C4H12Br4CuN2 (space group #15) (pressure: 6 GPa) was studied in SevenNet-0+D3(BJ) (machine-learned potential) (remark: doubtful: it relaxed to a cell whose proportions differ from the given one's by over 8%), where its volume per atom equals 9.6 Å³ per atom.

Li2CdSiS2Se2 (space group #9) ((001) biaxial strain, ε = +0.75%) was studied in CHGNet 0.3.0 (machine-learned potential), where its volume per atom equals 23.3 Å³ per atom.

Within DFT-LDA, Nb4TeS7 (space group P3m1) (+3.38% shear strain between [11-20] and [0001]) is found to have a calculated energy gap of 0.00 eV.

Co3Au2AgPb2 (space group #38) was studied in r²SCAN, where its calculated energy gap equals 0.00 eV.